monoclinic intermetallic Zr₂IrGa (space group P2₁/m) was studied in r2SCAN meta-GGA, where its volume-normalised absorption cross-section of a small spherical particle in water over 400–700 nm equals 14 μm²/μm³ and its volume-normalised absorption cross-section of a small spherical particle in water over 700–1350 nm equals 4.9 μm²/μm³.
Within r2SCAN+U+rVV10, triclinic lithium lead molybdenum chloride Li₂PbMoCl₈ (space group P1̄) is found to have a formation energy per atom of -1.44 eV per atom.
triclinic zinc tin fluoride ZnSnF₄ (space group P1) was studied in r2SCAN meta-GGA, where its conduction-band effective mass equals 1.00 m₀.
Within r2SCAN+rVV10, Ta7Se12 (space group C2/m) is found to have a Drude plasma energy ħΩ_p of 2.15 eV, a r.m.s. Fermi speed of 3.17 ×10⁵ m/s, a ρ_0 × λ of 34.8 ×10⁻¹⁶ Ω m², a plasma frequency along the direction where it is lowest of 1.24 eV, a maximum plasma frequency of 2.48 eV and an electrical resistivity times electron mean free path (ρ·λ) for transport along the best axis of 25.5 ×10⁻¹⁶ Ω m².
Within r2SCAN meta-GGA, ScAu (space group Cmcm) is found to have an electric field gradient (EFG) V_zz at scandium nuclei of 0.73 ×10²¹ V/m², a scandium electric field gradient (EFG) asymmetry parameter of 0.14, an absolute value of eQV_zz/h at the scandium nucleus of 3.86 MHz and a position of the highest-frequency peak in the scandium NQR spectrum of 0.825 MHz.
Within r2SCAN meta-GGA, tetragonal intermetallic BaIrIn₆ (space group P4/mmm) is found to have a real part of the dielectric constant at a wavelength of 633 nm of -0.62 and an imaginary dielectric function ε_2(633 nm) of 21.
rhombohedral magnesium cadmium plutonium oxide Mg₂CdPuO₆ (space group R3) was studied in r2SCAN+U, where its net magnetic moment μ equals 0.20 μ_B/atom.
Within r2SCAN meta-GGA, monoclinic intermetallic TiRhPt₃ (space group C2/m) is found to have a formation energy per atom of -0.67 eV per atom.